{"formula": "bare Mo(110)", "case": "reaction [C6H17N2Si]* + Mo(NtBu)2(NMe2)2 → NMe2* + [C6H17N2Si]Mo(NtBu)2(NMe2)* (Mo(NtBu)2(NMe2)2 = bis(tert-butylimido)bis(dimethylamido)molybdenum) at a full inhibitor layer of bis(dimethylamino)dimethylsilane (bound by SiMe2(NMe2)2 → SiC6H17N2* + ½ H2; 2.0 per nm²), 1.54 nm² cell", "xc": "optB88-vdW//r2SCAN+rVV10", "remark": "not checked against measurements", "ΔE_rxn (separated reactants → adsorbed products) [eV]": 0.75}
{"formula": "clean (111) surface of rhodium", "case": "reacted SiMeCl3 (split into CH3Cl2Si (on Rh) and Cl (on Rh)), coverage 1.01 per nm²", "xc": "r2SCAN on r2SCAN+rVV10 geometries", "remark": "other products may be lower", "Φ (with adsorbate) [eV]": 4.63}